DFT results

compound & space group & functional & remark & lattice angle β of the conventional cell [deg] \\
\hline
K2HgSe2 & C2/m, no. 12 & DFT (r2SCAN) & doubtful & 100.3 \\
Sn2TiSe3Te3 & Cm & r²SCAN+rVV10 & doubtful: two programs disagree under rev-vdW-DF2 & 104.5 \\